Calculated properties

Q: What does DFT (LDA) give for the (11-20) surface plane of AlBN<sub>2</sub> (R3m) (8.5 Å thick)?
A: The electron affinity is 2.95 eV.

Q: What does DFT-HSE06 give for the (010) surface of MgHg4Te5 (R3m) (9.2 Å film)?
A: The electron affinity is 3.95 eV.

Task: estimate the DFT-HSE06 result for the (11-20) surface plane of AgCrTe<sub>2</sub> (R-3m) (7.9 Å thick).
Answer: electron affinity 5.05 eV

Task: estimate the DFT-r2SCAN result for the (010) surface plane of Ba<sub>3</sub>NF<sub>3</sub> (P2<sub>1</sub>/m) (6.0 Å thick).
Answer: electron affinity 1.72 eV